First-principles data

The (010) surface of Ga2Al3P4As (Imm2) (3.9 Å film) was studied in DFT-PBEsol, where its IP equals 5.71 eV.
The (100) face of Na2LiPSe4 (I-4) (thickness t = 14.2 Å) was studied in PBEsol+D3(BJ), where its IP equals 5.56 eV.
A freestanding sheet of indium gallium selenide (InGaSe3) (P21/m) (4-layer) was studied in DFT (LDA), where its IP equals 6.15 eV.
The (100) surface of B5As3Sb2 (C2) (7.8 Å film) was studied in DFT-PBEsol, where its IP equals 5.13 eV.